Calculated properties

| Compound | System | Method | Remark | Result |
|---|---|---|---|---|
| (0001)-oriented α-quartz (SiO2) with 9.7 × 10¹⁴ geminal surface hydroxyls per cm² | etch step (*O)2SiF2 + CF4(g) → (*O)SiF3 + *OCF3 (CF4 breaking the Si-O back bond), in-plane cell area of 1.44 nm² | transition-state theory on HSE06-D3(BJ)//r²SCAN+rVV10 with a CCSD(T) cluster correction | r2SCAN+rVV10 missed its lab check on barriers; a lower path may exist | log10 of the rate of crossing the barrier in s⁻¹ (from the gas at 1 Torr, per free site, 25 °C) -77.5; log10 of the rate of crossing the barrier in s⁻¹ (from the gas at 1 Torr, per free site, 250 °C) -43.8; log10 of the rate of crossing the barrier in s⁻¹ (from the gas at 1 Torr, per free site, 600 °C) -25.7; log10 of the rate constant of crossing the barrier in s⁻¹ (from the adsorbed state, 25 °C) -69.1 |
| Si(100)-(2×1) surface with every surface dimer terminated by one Cl per atom | etch step (*Ge)SiCl3 + Cl(g) → *Ge• + SiCl4(g) (Cl• breaking the last Si-Ge back bond, from the Si side; once the site has reacted with 2 Cl2; Ge in place of two of the site's Si neighbours), cell area 1.18 nm² | transition-state theory on r²SCAN+rVV10 | this method missed its lab check on barriers; includes the strain of a crowded layer; semilocal DFT tends to lower or remove radicals' barriers; without the halogen atom's spin-orbit coupling | log10 of the rate of crossing the barrier in s⁻¹ (from the gas at 1 Torr, per free site, 25 °C) 3.9; log10 of the rate of crossing the barrier in s⁻¹ (from the gas at 1 Torr, per free site, 250 °C) 4.2; log10 of the rate of crossing the barrier in s⁻¹ (from the gas at 1 Torr, per free site, 600 °C) 4.4 |
| a-Si3N4 surface model with 4.3 NH2 sites and 4.3 NH sites per nm² | etch step (*N)2(*NH)SiF + H2O(g) → (*N)(*NH)SiF(OH) + *NH (H2O breaking the Si-N back bond (to *N)), central Si with r(Si–F) = 1.61 Å and r(Si–N) = 1.70, 1.78, 1.82 Å before reaction, scissile bond 1.82 Å, A_cell = 1.16 nm² | transition-state theory on RPBE//r²SCAN+rVV10 | r2SCAN+rVV10 missed its lab check on barriers; its edge-sharing tetrahedra may be unusually reactive; one patch of a glass that a learned potential made; one site of one small amorphous model; the surface is metastable, as it has a lower form | log10 of the rate of crossing the barrier in s⁻¹ (from the gas at 1 Torr, per free site, 250 °C) -11.5; log10 of the rate of crossing the barrier in s⁻¹ (from the gas at 1 Torr, per free site, 600 °C) -6.2; log10 of the rate constant of crossing the barrier in s⁻¹ (from the adsorbed state, 25 °C) -15.7; log10 of the rate constant of crossing the barrier in s⁻¹ (from the adsorbed state, 250 °C) -4.1; log10 of the rate constant of crossing the barrier in s⁻¹ (from the adsorbed state, 600 °C) 2.0 |
| hydrogen-terminated Si(001)-2×1 surface | reaction SiCl2(g) + H* → SiHCl2* (insertion in a surface bond) at a surface Ge atom next to Ge, surface supercell of 2.36 nm² | transition-state theory on ωB97M-V//r²SCAN+rVV10 | not checked against measurements | log10 of the rate of crossing the barrier in s⁻¹ (from the gas at 1 Torr, per free site, 400 °C) -1.1; log10 of the rate of crossing the barrier in s⁻¹ (from the gas at 1 Torr, per free site, 600 °C) -0.4; log10 of the rate of crossing the barrier in s⁻¹ (from the gas at 1 Torr, per free site, 800 °C) 0.0; log10 of the rate of crossing the barrier in s⁻¹ (from the gas at 1 Torr, per free site, 1000 °C) 0.4; log10 of the rate constant of crossing the barrier in s⁻¹ (from the adsorbed state, 400 °C) 6.9; log10 of the rate constant of crossing the barrier in s⁻¹ (from the adsorbed state, 600 °C) 8.3 |
| clean Ge(001)-2x1 | reaction C2H4(g) → C2H4* (addition to dangling bonds; one C atom bonds to each site) at neighbouring atoms of two dimers in one row (bare Ge and bare Ge), surface supercell of 2.56 nm² | transition-state theory on HSE06-D3(BJ)//r²SCAN+rVV10 | r2SCAN+rVV10 missed its lab check on barriers | log10 of the rate of crossing the barrier in s⁻¹ (from the gas at 1 Torr, per free site, 300 °C) 3.7; log10 of the rate of crossing the barrier in s⁻¹ (from the gas at 1 Torr, per free site, 400 °C) 3.5; log10 of the rate of crossing the barrier in s⁻¹ (from the gas at 1 Torr, per free site, 500 °C) 3.3; log10 of the rate constant of crossing the barrier in s⁻¹ (from the adsorbed state, 300 °C) 8.6; log10 of the rate constant of crossing the barrier in s⁻¹ (from the adsorbed state, 400 °C) 9.1; log10 of the rate constant of crossing the barrier in s⁻¹ (from the adsorbed state, 500 °C) 9.5 |